Calculated properties

DFT (r2SCAN) gives Y5Ir (No. 12) a calculated band gap Eg of 0.0 eV. hybrid DFT (HSE06) gives Fe2PtO6 (No. 58) a calculated band gap Eg of 0.6 eV. hybrid DFT (HSE06) predicts that CuMgP2O7 (No. 14) has a calculated band gap Eg of 4.3 eV. hybrid DFT (HSE06) gives double perovskite Ba2YbTaO6 a calculated band gap Eg of 4.9 eV.